First-principles data

Within DFT-PBEsol, the (11-20) surface of ZrN in P63/mmc (11.1 Å film) is found to have a surface formation energy of 2.77 J m-2.
The (100) facet of orthorhombic NbW₃C₄ in Imm2 (5.9 Å slab) was studied in DFT-PBE, where its surface formation energy equals 3.30 J m-2.
The (11-20) surface of GaAl3P3As in R3m (7.8 Å film) was studied in DFT (LDA), where its surface formation energy equals 0.98 J m-2.
Within DFT-r2SCAN, the (100) facet of orthorhombic MgZn₂Te₃ in Imm2 (10.9 Å slab) is found to have a surface formation energy of 0.33 J m-2.
The (100) facet of tetragonal Li₂AuNiO₄ in I-4m2 (10.8 Å slab) was studied in DFT-PBE, where its surface formation energy equals 0.15 J m-2.
Within DFT-r2SCAN, the (001) facet of monoclinic PdNi₅ in P2/m (6.1 Å slab) (remark: doubtful: it includes the strain energy of another functional's geometry) is found to have a surface formation energy of 2.20 J m-2.
The (110) surface of rock-salt SrSe in Fm-3m (19.7 Å film) was studied in PET-OMat-S (machine-learned potential), where its surface formation energy equals 0.70 J m-2.
Within DFT-PBE, the (11-20) facet of trigonal Co₂Pd in P-3m1 (6.6 Å slab) is found to have a surface formation energy of 1.83 J m-2.